Simulation summary

* hexagonal CeYCo6B4 in P6/mmm, +3% biaxial strain in the (0001) plane: DFT-r2SCAN (remark: doubtful) energy relative to the unstrained structure 20.26 meV atom⁻¹
* trigonal K3ClI2 in P-3m1, -1.2% biaxial strain in the (11-20) plane: DFT-r2SCAN energy relative to the unstrained structure 0.936 meV atom⁻¹, average of the two in-plane principal stresses (tension taken as positive) -0.320 GPa
* trigonal Sn2SSe3 in P-3m1, +3% biaxial strain in the (0001) plane, other dimensions held: PBE+D3(BJ) energy relative to the unstrained structure 17.61 meV atom⁻¹, average of the two in-plane principal stresses (tension taken as positive) 3.582 GPa
* Cd2Ta2O7 in Fd-3m, +4.5% biaxial strain in the (110) plane: DFT-PBEsol energy relative to the unstrained structure 46.11 meV atom⁻¹, average of the two in-plane principal stresses (tension taken as positive) 12.49 GPa
* orthorhombic Ni2Si in Pnma, +2% uniaxial strain along [100]: PET-OMat-S (machine-learned potential) energy relative to the unstrained structure 1.484 meV atom⁻¹, tension-positive uniaxial stress 2.083 GPa
* B1 LiCl, +2% uniaxial strain along [111]: PET-MAD-S 1.6 (machine-learned potential) energy relative to the unstrained structure 1.308 meV atom⁻¹, tension-positive uniaxial stress 1.246 GPa
* HgZnSSe in P3m1, +1% biaxial strain in the (11-20) plane, other dimensions held: DFT-PBEsol energy relative to the unstrained structure 1.860 meV atom⁻¹, average of the two in-plane principal stresses (tension taken as positive) 1.355 GPa
* trigonal HfPtS2Se2 in P3m1, -1% uniaxial strain along [1-100]: r²SCAN+D3(BJ) energy relative to the unstrained structure 1.017 meV atom⁻¹, tension-positive uniaxial stress -1.405 GPa
* HfTiS2Se2, two-dimensional structure, +0.8% uniaxial strain along a shortest lattice vector: PET-OMat-S (machine-learned potential) energy relative to the unstrained structure 0.456 meV atom⁻¹, uniaxial stress (tension positive) 0.504 N/m
* In3GaTe4 in I422, +1.5% biaxial strain in the (001) plane: DFT-PBE energy relative to the unstrained structure 1.289 meV atom⁻¹, average of the two in-plane principal stresses (tension taken as positive) 0.562 GPa
* BaMoS3 in P63/mmc, +1.6% biaxial strain in the (11-20) plane, other dimensions held: SevenNet-l3i5 (machine-learned potential) energy relative to the unstrained structure 3.891 meV atom⁻¹, average of the two in-plane principal stresses (tension taken as positive) 1.600 GPa
* monoclinic MgCd2ZnO4 in Pm, +3% uniaxial strain along [001], other dimensions held: DFT-PBEsol (remark: doubtful) energy relative to the unstrained structure 6.752 meV atom⁻¹
* hexagonal SrPtAs in P6_3/mmc, -2.4% uniaxial strain along [1-100]: PET-OMat-S (machine-learned potential) energy relative to the unstrained structure 3.000 meV atom⁻¹, tension-positive uniaxial stress -1.653 GPa
* orthorhombic Al6PAs3Sb2 in Pmm2, +2.4% uniaxial strain along [010], other dimensions held: DFT (LDA) energy relative to the unstrained structure 5.162 meV atom⁻¹, tension-positive uniaxial stress 2.893 GPa
* tetragonal LiFe2ZnAs2 in P4mm, +2% uniaxial strain along [001], other dimensions held: MACE-MPA-0 (machine-learned potential) energy relative to the unstrained structure 2.627 meV atom⁻¹, tension-positive uniaxial stress 2.812 GPa
* monoclinic Co3NiGe2 in Pm, +3% shear strain between [100] and [010]: MACE-MPA-0 (machine-learned potential) energy relative to the unstrained structure 2.665 meV atom⁻¹, τ_shear 2.440 GPa
* tetragonal BaPbZr2O6 in P4/mmm, +1% biaxial strain in the (001) plane, other dimensions held: DFT-PBE energy relative to the unstrained structure 3.213 meV atom⁻¹, average of the two in-plane principal stresses (tension taken as positive) 3.517 GPa
* monoclinic FeCoB2 in P2_1/m, +3% uniaxial strain along [001]: MACE-MPA-0 (machine-learned potential) energy relative to the unstrained structure 4.828 meV atom⁻¹, tension-positive uniaxial stress 6.423 GPa
* trigonal Hg2STe in P3m1, +2% uniaxial strain along [0001], other dimensions held: PW91 energy relative to the unstrained structure 2.604 meV atom⁻¹, tension-positive uniaxial stress 1.395 GPa
* hcp Cu in P6_3/mmc, +1.6% biaxial strain in the (0001) plane: SevenNet-0 (machine-learned potential) energy relative to the unstrained structure 3.727 meV atom⁻¹, average of the two in-plane principal stresses (tension taken as positive) 3.103 GPa
* rhombohedral Mg3ZnO4 in R3m, -1% biaxial strain in the (0001) plane: DFT-PBE energy relative to the unstrained structure 2.479 meV atom⁻¹, average of the two in-plane principal stresses (tension taken as positive) -3.768 GPa
* monoclinic Na4RuPtSb4 in C2/m, +2.25% uniaxial strain along [010]: MACE-MPA-0 (machine-learned potential) energy relative to the unstrained structure 1.508 meV atom⁻¹, tension-positive uniaxial stress 0.791 GPa
* orthorhombic Ge5Si3 in Pmm2, -0.75% uniaxial strain along [100]: DFT-PBEsol energy relative to the unstrained structure 0.537 meV atom⁻¹, tension-positive uniaxial stress -1.048 GPa
* monoclinic NbMoN2 in Cm, +1% biaxial strain in the (001) plane: PET-MAD-S 1.6 (machine-learned potential) energy relative to the unstrained structure 3.812 meV atom⁻¹, average of the two in-plane principal stresses (tension taken as positive) 5.933 GPa